{"formula": "Rb2BiSbAl2O7", "sg": "P3m1", "xc": "LDA", "remark": "doubtful: it includes the strain energy of another functional's geometry", "mixing enthalpy with respect to P-3m1 Rb2Sb2Al2O7 and P-3m1 Rb2Bi2Al2O7 [meV atom⁻¹]": -1.412}